formula	space group	system	method	result	observed
EuTe	Fm-3m	-2% uniaxial strain along [111]	PBE	average band velocity magnitude at EF 1.665 10⁵ m/s; largest atomic spin magnetic moment 6.791 μ_B	unstrained EuTe (NaCl type, Fm-3m): ordered moment = 6.94 μB (for Eu, extrapolated to 0 K)
ordered Sn0.25Ge0.75	P-3m1, No. 164	biaxially strained by +4.5% in the (0001) plane	PET-OMAD-S (machine-learned potential)	softest optical mode frequency at q = 0 (negative if unstable) 34.53 cm-1	-